Simulation summary

| crystal | space group | system | theory | result |
|---|---|---|---|---|
| NiZrGe2Si2 | C2 | - | PBEsol | calculated density 6.313 g/cc; average nearest-neighbor distance 2.577 angstrom; a-axis length 5.045 angstrom; lattice constant b 8.207 angstrom; length of lattice vector c 5.070 angstrom; conventional unit-cell parameter β 118.3 deg |
| Lu8Te | P-62m | -3% axial strain along [11-20] at fixed cross-section | r²SCAN+SOC | DOS near EF (about ±0.2 eV) 0.840 states/eV per atom |